Calculated properties

Nb₈Co₁₂GaSiGe₂ [P3m1, No. 156] was studied in SG4 (remark: doubtful: it includes the strain energy of another functional's geometry), where its ΔE_mix vs. P6̄m2 Nb₄Co₆SiGe and P6̄m2 Nb₄Co₆GaGe equals -0.300 meV atom⁻¹.